Computed values

AbbA BccB-to-AbbA CaaC sliding path of the Te-In-In-Se-Se-In-In-Te (bottom to top) In2SeTe bilayer of GaSe-type layers, sites labeled bottom to top, uppercase for anions and lowercase for cations / LDA (remark: not checked against measurements; the LDA lacks long-range dispersion) / interlayer binding energy 11.22 meV/Å²
polar α-In2Se3-type monolayer Ga2Te3 carrying a H-MoTe2 monolayer on top, 2×2 on √3×√3 cells, rotated by 30°, the polar layer strained to fit, the polar layer's dipole away from H-MoTe2, which lies on its sixfold side / rev-vdW-DF2 (remark: not checked against measurements; rough, as the gap is nearly or fully closed; sensitive to the choice of valence shells) / interlayer binding energy 17.20 meV/Å² / interlayer spacing between the facing atomic planes 3.650 Å
5-layer stack of BN in Ab Bc Ca Bc Ab stacking, sites labeled bottom to top, uppercase for anions and lowercase for cations / optB86b-vdW (remark: not checked against measurements; this method probably binds layers somewhat too strongly) / interlayer binding energy (per interface) 25.52 meV/Å²
bilayer of GaSe-type Ga2SSe (Se-Ga-Ga-S from the bottom) on HfS2 sliding from AbC AbbA to AbC BccB stacking, bottom-up stacking notation, uppercase anions, strained into a commensurate 1×1 cell / r2SCAN+rVV10 (remark: not checked against measurements) / interlayer binding energy (in AbC AbbA stacking) 16.28 meV/Å² / sliding barrier (out of AbC AbbA stacking) 16.80 meV per unit cell / sliding barrier per area (out of AbC AbbA stacking) 1.459 meV/Å² / sliding barrier (out of AbC BccB stacking) 8.28 meV per unit cell
parallel bilayer of CdI2-type ZnCl2 on HfS2 sliding from AbC AbC to AbC BcA stacking, bottom-up stacking notation, uppercase anions, strained into a commensurate 1×1 cell / LDA (remark: not checked against measurements; the LDA lacks long-range dispersion) / interlayer binding energy (in AbC AbC stacking) 8.98 meV/Å²
an antiparallel bilayer of CdCl2 on ZrSe2 sliding from AbC AcB to AbC BaC stacking, sites lettered from the bottom, anions in capitals, strained to a common lattice / rev-vdW-DF2 (remark: not checked against measurements; sensitive to the choice of valence shells) / interlayer binding energy (in AbC AcB stacking) 14.72 meV/Å² / sliding barrier (out of AbC AcB stacking) 17.50 meV per unit cell / sliding barrier per area (out of AbC AcB stacking) 1.407 meV/Å² / sliding barrier (out of AbC BaC stacking) 8.12 meV per unit cell / peak interlayer shear stress (out of AbC AcB stacking) 295 MPa
ZrSSe/ZrSe2 heterobilayer (ZrSSe on top, ordered Se-Zr-S from the bottom) under interlayer sliding from AbC AbC to AbC BcA stacking, bottom-up stacking notation, uppercase anions, strained into a commensurate 1×1 cell / LDA (remark: not checked against measurements; rough, as the gap is nearly or fully closed; the LDA lacks long-range dispersion) / interlayer binding energy (in AbC AbC stacking) 15.37 meV/Å²
HfS2 monolayer on a polar single-layer CuInP2Se6 substrate, HfS2 on the polar layer's Cu-bearing face, √3×√3 on 1×1 cells twisted by 30°, polar layer strained to fit with its dipole pointing at the interface / optB86b-vdW (remark: not checked against measurements; rough, as the gap is nearly or fully closed; sensitive to the choice of valence shells) / interlayer binding energy 22.54 meV/Å² / interlayer spacing between the facing atomic planes 3.080 Å
bilayer of BiTeBr (Br-Bi-Te from the bottom) on BiTeBr (Te-Bi-Br from the bottom) sliding from AbC AbC to AbC BcA stacking, sites labeled bottom to top, uppercase for anions and lowercase for cations / optB86b-vdW (remark: not checked against measurements; sensitive to the choice of valence shells) / interlayer binding energy (in AbC AbC stacking) 15.45 meV/Å² / sliding barrier (out of AbC AbC stacking) 20.55 meV per unit cell / sliding barrier per area (out of AbC AbC stacking) 1.304 meV/Å² / sliding barrier (out of AbC BcA stacking) 18.10 meV per unit cell / peak interlayer shear stress (out of AbC AbC stacking) 266 MPa
AbbA BccB-to-AbbA CaaC sliding path of the Se-Ga-Ga-S-S-Ga-Ga-Se (bottom to top) Ga2SSe bilayer of GaSe-type layers, sites labeled bottom to top, uppercase for anions and lowercase for cations / rev-vdW-DF2 (remark: not checked against measurements; sensitive to the choice of valence shells) / interlayer binding energy 15.51 meV/Å² / sliding barrier 15.42 meV per unit cell / sliding barrier per area 1.306 meV/Å² / peak interlayer shear stress 309 MPa
a bilayer of SnSSe (S-Sn-Se from the bottom) on SnS2 sliding from AbC AbC to AbC BcA stacking, sites lettered from the bottom, anions in capitals, strained to a common lattice / r2SCAN+rVV10 (remark: not checked against measurements) / interlayer binding energy (in AbC AbC stacking) 15.61 meV/Å² / sliding barrier (out of AbC AbC stacking) 21.55 meV per unit cell / sliding barrier per area (out of AbC AbC stacking) 1.823 meV/Å² / sliding barrier (out of AbC BcA stacking) 11.64 meV per unit cell / peak interlayer shear stress (out of AbC AbC stacking) 396 MPa
a bilayer of GaSe-type GaInS2 (S-Ga-In-S from the bottom) on SnSe2 sliding from AbC AccA to AbC BaaB stacking, sites lettered from the bottom, anions in capitals, strained to a common lattice / r2SCAN+rVV10 (remark: not checked against measurements) / interlayer binding energy (in AbC AccA stacking) 15.19 meV/Å² / sliding barrier (out of AbC AccA stacking) 15.62 meV per unit cell / sliding barrier per area (out of AbC AccA stacking) 1.277 meV/Å² / sliding barrier (out of AbC BaaB stacking) 13.26 meV per unit cell
stack of α-In2Se3 (fourfold side up), α-In2Se3 (fourfold side down) and α-In2Se3 (fourfold side down) (bottom to top) in AcBbA BcCaB CaAbC stacking, sites labeled bottom to top, uppercase for anions and lowercase for cations / optB86b-vdW (remark: not checked against measurements; rough, as the gap is nearly or fully closed; sensitive to the choice of valence shells) / interlayer binding energy (per interface) 19.73 meV/Å²
single-layer SnS2 stacked on polar single-layer In2Te3 with the α-In2Se3 structure, 2×2 on √3×√3 R30°, polar layer lattice-matched by strain and polarized toward SnS2, contact on its tetrahedral side / optB86b-vdW (remark: not checked against measurements; rough, as the gap is nearly or fully closed; sensitive to the choice of valence shells) / interlayer binding energy 17.18 meV/Å² / interlayer spacing between the facing atomic planes 3.420 Å
3-layer stack of α-In2Se3-type In2S3 (fourfold side down) in AbBcA BaAcB AbBcA stacking, sites labeled bottom to top, uppercase for anions and lowercase for cations / LDA (remark: not checked against measurements; rough, as the gap is nearly or fully closed; the LDA lacks long-range dispersion) / interlayer binding energy (per interface) 11.31 meV/Å²
monolayer GaSe-type AlS on a polar monolayer of α-In2Se3, 2×2 on √3×√3 cells, rotated by 30°, the polar layer strained to fit, the polar layer's dipole towards GaSe-type AlS, which lies on its fourfold side / rev-vdW-DF2 (remark: not checked against measurements; sensitive to the choice of valence shells) / interlayer binding energy 12.81 meV/Å² / interlayer spacing between the facing atomic planes 3.400 Å